Re2Mo2W3C7 (No. 5) was studied in PBE, where its shear modulus G equals 283 GPa and its Young modulus equals 682 GPa.